Calculated properties

VNb2 [I4/mmm]; HISS (remark: without LO-TO splitting); highest zone-center phonon frequency 217 cm⁻¹
orthorhombic copper ditelluride (CuTe2) [Pnnm]; MS0; volume 23.7 Å³ per atom
orthorhombic Ta3P5 [Cmcm]; hybrid DFT (HSE06); calculated band gap 0.00 eV
trigonal SnVS3Se [P3m1]; rVV10; density of states within about 0.2 eV of the Fermi level 0.596 states/eV per atom; spin polarisation near the Fermi level -33.68 %; largest spin moment on one atom 0.610 μB
NaLaHfSnO6 [R3]; DFT (PBEsol); bulk modulus 148 GPa
Sn3PbTe4 [Pm-3m]; rVV10+SOC; formation energy -0.30 eV per atom
hexagonal CaAuAs [P63mc]; DFT (PBEsol); elastic constant C44 28.87 GPa; Poisson's ratio (Hill average) 0.280; longitudinal speed of sound in a polycrystal 3.680 km/s; transverse speed of sound in a polycrystal 2.035 km/s; elastic Debye temperature 242.2 K
rhombohedral Sr2RuGa [R3m], (0001) in-plane biaxial strain of -1.5%; hybrid DFT (HSE06); density of states within about 0.2 eV of the Fermi level 0.574 states/eV per atom; mean Fermi velocity 4.975 10⁵ m/s; energy relative to the unstrained cell 5.452 meV/atom; mean in-plane stress, positive in tension -1.911 GPa
tetragonal RbK2ReO4 [I-4], (001) in-plane biaxial strain of -0.8%; DFT (r2SCAN) (remark: without LO-TO splitting); highest zone-center phonon frequency 866 cm⁻¹
cubic PdAg7 [Fm-3m], at the lattice parameters of PdZn7; DFT (PBEsol); calculated band gap 0.00 eV
orthorhombic BaGa2Se4 [Cccm]; DFT (LDA); formation energy -1.07 eV per atom
MgCN2 [R-3m], at 4 GPa; GLLB-SC (remark: doubtful: the differences between the cells may be largely numerical noise or rounding); hole mass (harmonic mean over directions) 1.093 m_e